Computed values

When hexagonal molybdenum phosphide Mo2P3 [P-6m2] (+1.5% equibiaxial strain in (0001)) is calculated with HSE06 hybrid DFT, the min. optical phonon freq. at Γ (imag. as negative) is 148.7 cm-1.